Q: What does r²SCAN give for orthorhombic nickel silicide Ni2Si3 [Pnma]?
A: The shear modulus is 86 GPa and the Young's modulus is 216 GPa.